First-principles data

Q: What does DFT-r2SCAN give for an O atom (bonded to 2 In and 2 Zn; 2.64 Å from the defect) at an O vacancy (charge +2; the missing O was bonded to 3 In; nearest metals In at 2.2 Å, In at 2.9 Å, In at 3.0 Å, Zn at 3.1 Å and Ga at 3.6 Å) in a-InGaZnO (In:Ga:Zn = 2:1:2) (remark: not checked against measurements; a learned potential made the glass; without the cell's charged background, about 0.2 eV higher per unit of positive charge; with the core hole its sign may differ)?
A: The ΔE_B(O 1s, initial state) with respect to the pristine-film O average is 0.31 eV and the initial-state contribution to the O 1s binding energy shift, referenced to the same atom with no defect present is -0.01 eV.

Q: What does r²SCAN+rVV10 give for rhenium cluster (n = 5) on a monolayer WSe2 support (minimum-energy piled-up or vertical arrangement)?
A: The minimum Re–Re distance within the cluster is 2.27 angstrom, the closest contact with a surface Se atom is 2.41 angstrom, the net Bader charge of the cluster is 0.61 e, the cluster-projected net spin moment, Hirshfeld scheme is 0.7 μ_B and the adhesion energy relative to the free cluster frozen in its supported geometry (positive = bound) is 4.05 eV.